DFT results

Within r²SCAN+rVV10 with HSE06 band edges, Fm-3m CaS(100) on Immm Na2PtO2(001) is found to have a ΔE_v (CaS relative to Na2PtO2) of -0.753 eV and a ΔE_c (CaS relative to Na2PtO2) of -0.546 eV. AgCl(100)/CuScO2(11-20) was studied in r²SCAN+rVV10 with HSE06 band edges, where its ΔE_v (AgCl relative to CuScO2) equals -0.778 eV and its ΔE_c (AgCl relative to CuScO2) equals -2.07 eV. Within r²SCAN+rVV10 with HSE06 band edges, AgCl(100)/BeTe(110) is found to have a ΔE_v (AgCl relative to BeTe) of -2.19 eV and a ΔE_c (AgCl relative to BeTe) of -2.21 eV. Within r²SCAN+rVV10 with HSE06 band edges, Fm-3m SrSe(100) on P21/c LaVO4(001) is found to have a ΔE_v (SrSe relative to LaVO4) of 3.25 eV and a ΔE_c (SrSe relative to LaVO4) of 1.07 eV.